Calculated properties

| Formula | Method | Remark | Thermochemical threshold E_th(0 K) [eV] |
|---|---|---|---|
| gas-phase dissociative ionization e⁻ + InMe3(NMe3) → InMe2(NMe3) + CH3⁺ + 2 e⁻ | PBE0-D3(BJ)//ωB97X-D3(BJ) | not checked against measurements | 12.73 |
| gas-phase dissociative ionization e⁻ + Al(iPr)2 → Al(iPr)⁺ + iPr + 2 e⁻ | B2GP-PLYP-D3(BJ)//ωB97X-D3(BJ) | not checked against measurements | 8.57 |